First-principles data

Calculations on Na<sub>2</sub>CaGeCl<sub>6</sub> [R3, rhombohedral] with LMBJ yield a calculated band gap of 4.79 eV.
Calculations on Cd<sub>2</sub>HgZn<sub>3</sub>S<sub>6</sub> [P3m1, trigonal] with HSE06 hybrid DFT yield a calculated band gap of 1.89 eV.
Calculations on MoFe<sub>2</sub>InN [P4/mmm, tetragonal] with r2SCAN meta-GGA yield a density of 8.710 g/cm³, a mean distance to the nearest neighbour of 2.154 Å, a lattice constant a of 3.949 Å, a lattice constant c of 4.114 Å and a mean distance from the In site to its 12 nearest neighbours of 2.832 Å.
With r2SCAN+rVV10, we obtain for Hf<sub>2</sub>ZrS<sub>4</sub>Te<sub>2</sub> [P3m1, trigonal] a volume of 25.1 Å³ per atom.